Computed values

formula  symmetry  system  method  result
Hf4PdPt3Ge4  P-43m  on the lattice of Ti4PdPt3Ge4  DFT-PBEsol  lowest ω_opt(Γ) (< 0 if imaginary) 103.8 cm⁻¹
AlIrF6  R-3  -  DFT-PBEsol  formation energy from the elements -2.36 eV atom⁻¹
AlSH  P1, triclinic  -  DD-RSH-CAM  theoretical E_gap 3.58 eV
MoAl₂Ba₃O₉  P-3m1, trigonal  at 4 GPa  LAK  theoretical E_gap 2.24 eV
Cu2CdSiSTe2Se  Cm  -  DFT (LDA)  largest normal-mode wavenumber at the simulation cell's Brillouin-zone center 436.3 cm⁻¹; alloy formation enthalpy from the Cm parent compounds Cu₂CdSiSTe₃ and Cu₂CdSiSSe₃ 18.41 meV per atom
Pb5Au2O8  I4/mmm  on the lattice of Ba5Au2O8  HSE12s  theoretical direct gap Eg,dir 1.094 eV
Cu2Ag5  C2/m  on the lattice of Pt2Ag5  DFT-r2SCAN  density of states within about 0.2 eV of the Fermi energy 0.272 states/eV per atom
WSnCu₆Se₄S₄  Imm2, orthorhombic  (010) plane strained biaxially by +2.4%, remaining dimensions unchanged  PET-OMat-S (machine-learned potential)  E_strain 8.793 meV per atom; mean in-plane stress σ∥ (positive = tensile) 2.596 GPa